{"formula": "Ru at the Σ3 (112)[1-10] symmetric tilt grain boundary in fcc Cu", "case": "substituting on the most open Cu site, one solute atom per 0.63 nm²", "xc": "r²SCAN", "remark": "this method missed its lab check", "segregation energy from a substitutional site in bulk Cu (negative if bound) [eV]": -0.08}